{"compound": "gaseous Ru(acac)3", "system": "from the crystal with space group P21/c, 4 formula units per primitive cell, an ordered model of a disordered crystal", "method": "r2SCAN on an unrelaxed geometry taken from a crystal", "energy of the S = 3/2 state relative to the S = 1/2 state [kJ/mol]": 157}
{"compound": "gaseous Co(C14H20Si2) (C14H20Si2 has SMILES C[Si](C)(c1ccc[cH-]1)[Si](C)(C)[c-]1cccc1)", "system": "from the crystal with space group P21, 2 formula units per primitive cell", "method": "r2SCAN on an unrelaxed geometry taken from a crystal", "energy of the S = 3/2 state relative to the S = 1/2 state [kJ/mol]": 118, "energy of the S = 5/2 state relative to the S = 1/2 state [kJ/mol]": 529}
{"compound": "gaseous Cu(hfac)2", "system": "from the crystal with space group P-1, 1 formula unit per primitive cell", "method": "r2SCAN on an unrelaxed geometry taken from a crystal", "energy of the S = 3/2 state relative to the S = 1/2 state [kJ/mol]": 258}
{"compound": "gaseous Ti(C13H28N3)(C5H5)2 (C13H28N3 has SMILES CC(C)N=C([N-]C(C)C)N(C(C)C)C(C)C)", "system": "from the crystal with space group P21/c, 4 formula units per primitive cell", "method": "r2SCAN on an unrelaxed geometry taken from a crystal", "energy of the S = 3/2 state relative to the S = 1/2 state [kJ/mol]": 317}